Computed values

O1-NiO2 (space group P-3m1) (at 600 K) was studied in r2SCAN+U+rVV10, where its median group speed of heat-carrying modes in the direction of best heat conduction equals 4.5 km s⁻¹ and its median lifetime of phonons carrying heat along the best-conducting direction equals 11 ps.
SrGe3S4 (space group Pm, monoclinic) (T = 600 K) was studied in r2SCAN, where its median v_g of heat-carrying phonons along the direction of lowest κ equals 1.5 km s⁻¹ and its median lifetime of phonons carrying heat along the worst-conducting direction equals 3.7 ps.
Ba3Ga2N4 (space group Pnna, orthorhombic) (T = 300 K) was studied in r2SCAN, where its median group speed of heat-carrying modes in the direction of best heat conduction equals 2.0 km s⁻¹ and its median lifetime of phonons carrying heat along the best-conducting direction equals 2.0 ps.
Within r2SCAN+rVV10, cobaltous sulfide (CoS) (space group C2/m, monoclinic) (T = 300 K) is found to have a median group speed of heat-carrying modes in the direction of best heat conduction of 2.4 km s⁻¹ and a median lifetime of phonons carrying heat along the best-conducting direction of 8.7 ps.
VBr2 (space group P-3m1) (at 300 K) was studied in r2SCAN+U+rVV10, where its median group speed of heat-carrying modes in the direction of best heat conduction equals 1.7 km s⁻¹ and its median lifetime of phonons carrying heat along the best-conducting direction equals 15 ps.
Within r2SCAN, TmBi2O4Cl (space group P4/mmm, tetragonal) (T = 600 K) is found to have a median group speed of heat-carrying modes in the direction of best heat conduction of 2.1 km s⁻¹ and a median lifetime of phonons carrying heat along the best-conducting direction of 4.7 ps.
Within r2SCAN, potassium metastannate (K2SnO3) (space group Pnma, orthorhombic) (T = 300 K) is found to have a median v_g of heat-carrying phonons along the direction of lowest κ of 1.5 km s⁻¹ and a median lifetime of phonons carrying heat along the worst-conducting direction of 1.8 ps.
Within r2SCAN+U, BaMn(BO3)2 (space group R-3, rhombohedral) (T = 300 K) is found to have a median group speed of heat-carrying modes in the direction of best heat conduction of 2.6 km s⁻¹ and a median lifetime of phonons carrying heat along the best-conducting direction of 9.1 ps.
ordered WSe1.5S0.5 (space group P-6m2, hexagonal) (T = 600 K) was studied in r2SCAN+rVV10, where its median v_g of heat-carrying phonons along the direction of lowest κ equals 1.3 km s⁻¹ and its median lifetime of phonons carrying heat along the worst-conducting direction equals 74 ps.
Within r2SCAN, Cs2LiPO4 (space group Cmc21) (at 300 K) is found to have a median group speed of heat-carrying modes in the direction of best heat conduction of 1.6 km s⁻¹ and a median lifetime of phonons carrying heat along the best-conducting direction of 7.2 ps.
Within r2SCAN, CuCrHfS4 (space group Cm, monoclinic) (T = 300 K) is found to have a median v_g of heat-carrying phonons along the direction of lowest κ of 1.8 km s⁻¹ and a median lifetime of phonons carrying heat along the worst-conducting direction of 62 ps.
Within r2SCAN+rVV10, alpha-PbO (space group P4/nmm) (at 600 K) is found to have a median v_g of heat-carrying phonons along the direction of lowest κ of 0.95 km s⁻¹ and a median lifetime of phonons carrying heat along the worst-conducting direction of 15 ps.
Within r2SCAN, Pr4O4Se3 (space group Amm2, orthorhombic) (T = 600 K) is found to have a median v_g of heat-carrying phonons along the direction of lowest κ of 1.8 km s⁻¹ and a median lifetime of phonons carrying heat along the worst-conducting direction of 12 ps.
BaVN2 (space group Cmce, orthorhombic) (T = 600 K) was studied in r2SCAN, where its median group speed of heat-carrying modes in the direction of best heat conduction equals 2.1 km s⁻¹ and its median lifetime of phonons carrying heat along the best-conducting direction equals 2.1 ps.
Sr5Sn2As6 (space group Pbam, orthorhombic) (T = 300 K) was studied in r2SCAN+rVV10, where its median v_g of heat-carrying phonons along the direction of lowest κ equals 1.7 km s⁻¹ and its median lifetime of phonons carrying heat along the worst-conducting direction equals 13 ps.
Within r2SCAN+rVV10, GePS (space group Pnna, orthorhombic) (T = 600 K) is found to have a median v_g of heat-carrying phonons along the direction of lowest κ of 1.3 km s⁻¹ and a median lifetime of phonons carrying heat along the worst-conducting direction of 21 ps.
Within r2SCAN, Y2Ti2O5Se2 (space group I4/mmm) (at 600 K) is found to have a median group speed of heat-carrying modes in the direction of best heat conduction of 2.4 km s⁻¹ and a median lifetime of phonons carrying heat along the best-conducting direction of 1.7 ps.
Within r2SCAN+U, CoPt2O6 (space group P-31m) (at 300 K) is found to have a median group speed of heat-carrying modes in the direction of best heat conduction of 2.0 km s⁻¹ and a median lifetime of phonons carrying heat along the best-conducting direction of 23 ps.
Within r2SCAN, CaPtIrO6 (space group P-31c, trigonal) (T = 300 K) is found to have a median v_g of heat-carrying phonons along the direction of lowest κ of 1.3 km s⁻¹ and a median lifetime of phonons carrying heat along the worst-conducting direction of 19 ps.
Within r2SCAN+U+rVV10, titanium(III) oxide chloride (TiOCl) (space group Pmmn, orthorhombic) (T = 300 K) is found to have a median v_g of heat-carrying phonons along the direction of lowest κ of 1.8 km s⁻¹ and a median lifetime of phonons carrying heat along the worst-conducting direction of 54 ps.
BaGdCuTe3 (space group Cmcm, orthorhombic) (T = 300 K) was studied in r2SCAN+rVV10, where its median group speed of heat-carrying modes in the direction of best heat conduction equals 1.4 km s⁻¹ and its median lifetime of phonons carrying heat along the best-conducting direction equals 11 ps.
Within r2SCAN, CaY2S4 (space group Pnma, orthorhombic) (T = 300 K) is found to have a median group speed of heat-carrying modes in the direction of best heat conduction of 2.0 km s⁻¹ and a median lifetime of phonons carrying heat along the best-conducting direction of 5.6 ps.
Within r2SCAN, Sc2Se3 (space group Immm) (at 300 K) is found to have a median group speed of heat-carrying modes in the direction of best heat conduction of 2.1 km s⁻¹ and a median lifetime of phonons carrying heat along the best-conducting direction of 14 ps.
NdZnAsO (space group P4/nmm, tetragonal) (T = 600 K) was studied in r2SCAN, where its median group speed of heat-carrying modes in the direction of best heat conduction equals 1.9 km s⁻¹ and its median lifetime of phonons carrying heat along the best-conducting direction equals 3.3 ps.
Within r2SCAN+rVV10, PbSnS3 (space group Pnma, orthorhombic) (T = 600 K) is found to have a median group speed of heat-carrying modes in the direction of best heat conduction of 1.4 km s⁻¹ and a median lifetime of phonons carrying heat along the best-conducting direction of 4.1 ps.
Within r2SCAN, SrMnPtO6 (space group P312, trigonal) (T = 600 K) is found to have a median v_g of heat-carrying phonons along the direction of lowest κ of 1.6 km s⁻¹ and a median lifetime of phonons carrying heat along the worst-conducting direction of 5.4 ps.
Sn5Se7 (space group C2/m, monoclinic) (T = 300 K) was studied in r2SCAN+rVV10, where its median v_g of heat-carrying phonons along the direction of lowest κ equals 0.89 km s⁻¹ and its median lifetime of phonons carrying heat along the worst-conducting direction equals 12 ps.
Within r2SCAN+U+rVV10, molybdenum(III) iodide (MoI3) (space group P6_3/mcm, hexagonal) (T = 300 K) is found to have a median v_g of heat-carrying phonons along the direction of lowest κ of 0.80 km s⁻¹ and a median lifetime of phonons carrying heat along the worst-conducting direction of 16 ps.
GdPS (space group Pnma, orthorhombic) (T = 600 K) was studied in r2SCAN, where its median v_g of heat-carrying phonons along the direction of lowest κ equals 1.9 km s⁻¹ and its median lifetime of phonons carrying heat along the worst-conducting direction equals 11 ps.
Within r2SCAN+U, MnNbO4 (space group C2/m, monoclinic) (T = 600 K) is found to have a median group speed of heat-carrying modes in the direction of best heat conduction of 2.7 km s⁻¹ and a median lifetime of phonons carrying heat along the best-conducting direction of 2.9 ps.
bismuth tellurium chloride (BiTeCl) (space group P6_3mc, hexagonal) (T = 600 K) was studied in r2SCAN+rVV10, where its median v_g of heat-carrying phonons along the direction of lowest κ equals 0.83 km s⁻¹ and its median lifetime of phonons carrying heat along the worst-conducting direction equals 15 ps.
Within r2SCAN, Sr2YMnS5 (space group Cmc2_1, orthorhombic) (T = 300 K) is found to have a median group speed of heat-carrying modes in the direction of best heat conduction of 1.9 km s⁻¹ and a median lifetime of phonons carrying heat along the best-conducting direction of 4.1 ps.